Q: What does r2SCAN+rVV10 give for Rb<sub>2</sub>P<sub>3</sub> (#70)?
A: The computed band gap is 1.3 eV.

Q: What does r2SCAN+rVV10 give for C<sub>21</sub>H<sub>16</sub>Cl<sub>2</sub>O (#15)?
A: The formation energy is -0.1 eV atom⁻¹.

Q: What does r2SCAN+rVV10 give for InBi<sub>2</sub>AgSe<sub>5</sub> (#36)?
A: The Ag 4d electron count per atom (filled states) is 9.8, the VBM-referenced center of mass of the occupied Ag 4d partial DOS is -3.60 eV, the Bi 6s electron count per atom (filled states) is 1.9, the VBM-referenced center of mass of the occupied Bi 6s partial DOS is -10.84 eV, the Bi 6p electron count per atom (filled states) is 2.3 and the In 5s electron count per atom (filled states) is 1.0.

Q: What does r2SCAN+rVV10 give for Ga<sub>4</sub>InI<sub>5</sub> (#71)?
A: The electron effective mass m* is 0.30 m0.

Q: What does r2SCAN+rVV10 give for InBi<sub>3</sub>Te<sub>6</sub> (#160)?
A: The density of states effective mass for electrons is 0.48 m0, the effective DOS N<sub>c</sub> (T = 300 K) is 8.3e+18 per cm³, the splitting between the lowest and second-lowest conduction bands is 1.01 eV, the effective mass of holes is 0.53 m0, the m*<sub>DOS</sub>,h is 0.51 m0 and the effective DOS N<sub>v</sub> (T = 300 K) is 9.1e+18 per cm³.

Task: estimate the DFT (r2SCAN) result for Al<sub>4</sub>Ga<sub>3</sub>Ca (#123).
Answer: reflectance at 450 nm 71 %, reflectance at 550 nm 60 %, reflectance at 633 nm 65 % and reflectance at 650 nm 66 %

Q: What does r2SCAN+rVV10 give for C<sub>2</sub>H<sub>5</sub>KN<sub>3</sub>O<sub>3</sub>PS<sub>2</sub> (#2)?
A: The elastic modulus c<sub>44</sub> is 9.3 GPa, the elastic modulus c<sub>55</sub> is 10.8 GPa, the elastic modulus c<sub>66</sub> is 14.8 GPa, the elastic modulus c<sub>14</sub> is 2.7 GPa, the elastic modulus c<sub>15</sub> is 4.0 GPa and the elastic modulus c<sub>16</sub> is 8.1 GPa.

Q: What does DFT (r2SCAN) give for RhMgSr<sub>2</sub>O<sub>6</sub> (#87)?
A: The Θ<sub>CW</sub> is -306 K.

Q: What does DFT (r2SCAN) give for Ag<sub>2</sub>Pd<sub>4</sub>Ni (#65)?
A: The width of the hyperbolic frequency range is 0.00 eV and the mean imaginary part of the interband dielectric function from 800 to 2500 nm is 38.

Q: What does DFT (r2SCAN) give for ScDy<sub>3</sub>Li<sub>4</sub>Se<sub>8</sub> (#166)?
A: The minimum scandium–selenium bond distance d<sub>min</sub> is 2.75 Å, the minimum lithium–selenium bond distance d<sub>min</sub> is 2.80 Å and the minimum dysprosium–selenium bond distance d<sub>min</sub> is 2.83 Å.

Q: What does r2SCAN+U give for CrYF<sub>7</sub> (#14)?
A: The minimum chromium–fluorine bond distance d<sub>min</sub> is 1.80 Å and the minimum yttrium–fluorine bond distance d<sub>min</sub> is 2.16 Å.

Task: estimate the DFT (r2SCAN) result for AlIrHf (#63).
Answer: unscreened intraband plasma energy 4.23 eV, lowest principal unscreened plasma frequency 3.92 eV, first (lowest) plasmon energy 19.03 eV, solar absorptance at zero transmittance 47 %, daylight transmission at 10 nm thickness 31 % and width of the hyperbolic frequency range 0.00 eV

Task: estimate the r2SCAN+U result for Ba3CoO4 (C2/c).
Answer: average QTAIM atomic volume of Ba 23.7 Å3, average QTAIM atomic volume of Co 15.0 Å3 and average QTAIM atomic volume of O 15.8 Å3

Task: estimate the DFT (r2SCAN) result for PtSrGeSi (#63).
Answer: Pt 5d electron count per atom (filled states) 9.0, platinum 5d band centre (filled states only, Fermi level at zero) -4.26 eV, Ge 4s electron count per atom (filled states) 1.5, germanium 4s band centre (filled states only, Fermi level at zero) -8.66 eV, Ge 4p electron count per atom (filled states) 3.2 and germanium 4p band centre (filled states only, Fermi level at zero) -2.74 eV

Task: estimate the r2SCAN shifted to the HSE06 gap result for HgInF6 (P-1).
Answer: refractive index in the long-wavelength limit 1.87, high-frequency relative permittivity 3.50, RI at 589 nm 2.02, long-wavelength Δn 0.392, optical birefringence at 589 nm 1.276 and direct optical absorption onset E<sub>onset</sub> at 1 μm⁻¹ 1.85 eV

Q: What does hybrid DFT (HSE06) give for SnGe<sub>2</sub>Se<sub>2</sub>S (#36)?
A: The computed band gap is 1.6 eV.